ωB97X-D3(BJ) run on pre-reactive complex for gas-phase ligand exchange between Ir(CH2CHCH2)(CO)3 and AlCl3 to form IrCl(CO)3 and Al(CH2CHCH2)Cl2, multiplicity: singlet finished: separation of the aluminum and carbon atoms between which the reaction forms a bond = 2.97 Å, MBO of the Al–C bond that forms in the reaction = 0.05